Formula; Space group; Functional; Result
NiCoFeTi; Pmmm; r²SCAN; "site moments (Ti) -0.65 μB; site moments (Fe) 2.50 μB; site moments (Co) 1.32 μB; site moments (Ni) 0.12 μB"
UCuRbSe3; Cmcm; r2SCAN+rVV10; "site moments (Cu) -0.05 μB; site moments (U) 2.01 μB"
CuNaRb2Br5; Cmc21; r2SCAN+U+rVV10; site moments (Cu) 0.47 μB
NaMn3(CO3)4; R32; r2SCAN+U; site moments (Mn) 4.03 μB